DFT results

Crystal & Symmetry & Method & Result \\
\hline
CsY$_3$ThNi$_3$C$_9$ & Pmn2$_1$ & r2SCAN & density 5.89 g/cm³; energy above competing phases 84 meV/atom; cohesive energy 6.27 eV/atom; states at Fermi level 0.35 per eV per atom \\
RaLaFe2O5 & Pbam & r2SCAN & density 7.38 g/cm³; energy above competing phases 86 meV/atom; cohesive energy 5.64 eV/atom \\
Ti$_2$MoB$_2$ & P4/mbm & r2SCAN & density 6.19 g/cm³; energy above competing phases 21 meV/atom; cohesive energy 6.19 eV/atom; states at Fermi level 0.47 per eV per atom \\
Cd$_9$O$_2$S$_7$ & P$\bar{4}$m2 & r2SCAN+rVV10 & density 5.18 g/cm³; energy above competing phases 39 meV/atom; cohesive energy 3.04 eV/atom \\